DFT results

compound	system	method	remark	net Bader charge of the reacting Mo atom at the TS [e]	net Bader charge of the reacting C atom at the TS [e]	net Bader charge of the reacting H atom at the TS [e]
bare Mo(110) surface	reaction Mo(NMe2)4 → C8H23MoN4* + H* (by C-H scission; Mo(NMe2)4 = tetrakis(dimethylamido)molybdenum) at a full inhibitor layer of acetylacetone (enol) (bound by Hacac → C5H7O2* + ½ H2; 3.3 per nm²), less one molecule per cell,, 1.54 nm² cell	r2SCAN+rVV10	an unconfirmed saddle	0.30	0.32	-0.31